Calculated properties

r2SCAN gives a Pb$_{\mathrm{Si}}$ center (site 4 of 6) in Sn$_2$Ge$_2$Si$_3$ (space group Cm) (sublattice concentration 1/18) a lattice constant a of 7.186 angstrom, a unit-cell parameter b of 4.150 angstrom, a unit-cell edge length c of 23.86 angstrom, an average of the 4 shortest interatomic distances from the doping site of 2.693 angstrom and a change in cell volume per atom of 1.757 %.

MACE-MPA-0 (machine-learned potential) predicts that SrPbSn$_2$O$_6$ (space group I$\bar{4}$2m) has a Γ-point frequency of the computational cell's topmost phonon branch of 670.8 cm^-1.

PBEsol gives Mn4RhCo3 (space group I4/mmm) a N(E) within ~0.4 eV of E$_F$ of 0.838 states/eV per atom, an electron spin polarization in an energy window around E$_F$ of 70.36 % and a largest on-site spin moment of 2.809 Bohr magnetons.

HSE06 predicts that Ta substituting for Nb (next to 13 Nb and 1 Pd) in Nb2Pd (space group P4/nmm) (1 in 16) has a substitutional energy of -0.02 eV.

LDA predicts that a neutral V$_{\mathrm{N}}$ center in GaAlNSb (space group Cc) (periodic cell with 40 atoms) has a calculated largest eigenvalue gap in the neighborhood of the Fermi level of 0.203 eV and a calculated ε(lowest unoccupied) − ε(highest occupied) of 0.000 eV.

PBEsol predicts that a (001)-oriented Cu$_7$GaAl$_4$ surface (space group P$\bar{1}$) (6.3 Å slab) has a surface energy per unit area of 1.21 J/m2.

PBEsol gives a neutral H$_{\mathrm{i}}$ center in Sc$_6$RuBi$_2$ (space group P$\bar{6}$2m) (periodic cell with 27 atoms) a N(E) within ~0.4 eV of E$_F$ of 0.914 states/eV per atom.

r2SCAN+rVV10 predicts that a two-dimensional crystal of MgBi$_2$Te$_4$ (space group R$\bar{3}$m) (2L) has an electron affinity (EA) of 4.00 eV.

BLYP gives BaAgSi (space group Immm) (remark: doubtful: it includes the strain energy of another functional's geometry) an enthalpy of formation of -0.42 eV atom⁻¹.

MGGAC gives a P$_{\mathrm{O}}$ center (next to 2 Ca and 4 Sr) in Sr$_3$CaO$_4$ (space group Cmmm) (sublattice concentration 1/16) a total magnetic moment per cell of 0.998 Bohr magnetons and a largest on-site spin moment of 0.347 Bohr magnetons.

PBEsol gives Sc$_4$CuTe (space group P2$_1$/m) a N(E) within ~0.4 eV of E$_F$ of 1.111 states/eV per atom.

WC gives a (110)-oriented fluorite-type FeSi$_2$ surface (5.7 Å slab) (remark: doubtful: it includes the strain energy of another functional's geometry) a surface energy per unit area of 1.72 J/m2.

PBEsol gives a Cu$_{\mathrm{Cr}}$ center in V$_3$Cr$_2$ (space group I4/mmm) (sublattice concentration 1/10) a substitutional energy of 0.42 eV.

r2SCAN gives Ti$_4$Au$_4$Al$_3$In (space group Imm2) a mean atomic volume of 16.8 Å³ per atom.

EV93 predicts that the (101) surface of PdZnIn4 (space group P4/mmm) (11.1 Å film) has a work function Φ of 3.55 eV.

LAK gives a (101)-oriented surface of Rb2PdI6 (space group No. 87) (12.7 Å thick) (remark: doubtful: it includes the strain energy of another functional's geometry) a surface energy per unit area of 0.11 J/m2.

r2SCAN+SOC predicts that Y$_5$Au$_4$Al (space group P4/mmm) has a calculated band gap of 0.00 eV.

vdW-DF2 predicts that a (100)-oriented Ni$_4$Au$_3$ surface (space group I4/mmm) (5.5 Å slab) has a N(E) within ~0.2 eV of E$_F$ of 1.647 states/eV per atom, an electron spin polarization in an energy window around E$_F$ of -76.87 % and a largest on-site spin moment of 0.676 Bohr magnetons.

PBEsol predicts that kesterite Cu$_2$ZnSiS$_4$ (space group I$\bar{4}$) has an effective mass of electrons of 0.21 m0.

r2SCAN gives a Se$_{\mathrm{As}}$ center (site 6 of 7) in Ga$_5$Al$_3$PAs$_7$ (space group P1) (sublattice concentration 1/14) (remark: doubtful) a substitutional energy of 0.66 eV.

LDA+SOC gives UCoAs$_2$ (space group P4/nmm) (remark: doubtful) a N(E) within ~0.2 eV of E$_F$ of 1.609 states/eV per atom, a largest on-site spin moment of 0.779 Bohr magnetons and a largest absolute orbital contribution to an atom's magnetic moment of 1.156 Bohr magnetons.

LDA predicts that a two-dimensional crystal of SrI$_2$ (space group R$\bar{3}$m) (3L) has an electron affinity (EA) of 3.22 eV.

HSE06 predicts that a (010)-oriented CdZn$_4$Te$_5$ surface (space group Cm) (6.5 Å slab) has a calculated minimum direct band gap of 2.552 eV.

BEEF-vdW gives a (10$\bar{1}$1) thin film of Ir$_3$Sn$_4$ (thickness ~7 Å, Pb replacing the outermost Sn atoms) (remark: doubtful) a N(E) within ~0.2 eV of E$_F$ of 0.526 states/eV per atom.